DFT results

r2SCAN+rVV10 gives a surface W atom (bonded to 10 W, and to Si of the adsorbate; 0.1 Å above the adsorbate-free surface's top heavy atom; one of 2 alike) beside reacted SiCl4 (split into ClSi (on W) and 3 × Cl (on W)) on bare W(110) (coverage 0.88 per nm²) (remark: other products may be lower) a shortest W-W bond distance of 2.69 Å, a longest W–W bond length of 3.24 Å and a distance from surface W to the bonded Si atom of the adsorbate of 2.80 Å.